Simulation summary

alpha-GaN, F interstitial defect next to Mn substituting for Ga, charge +1, spin 1, about Cs symmetry, nucleus: Mn with 1 F at 1.85 Å and 4 N at 1.87 to 1.91 Å, part of the defect and with the most spin by HSE06 (remark: transition-metal guests' couplings missed their lab check; may be spin-contaminated; the orbital term is left out, and may be large) -> ⁵⁵Mn principal hyperfine coupling constant of smallest magnitude -64.7 MHz, intermediate-magnitude principal value of the ⁵⁵Mn hyperfine tensor -77.8 MHz, ⁵⁵Mn hyperfine matrix eigenvalue with the largest absolute value -78.0 MHz, core-polarisation part of the ⁵⁵Mn Fermi contact term -349 MHz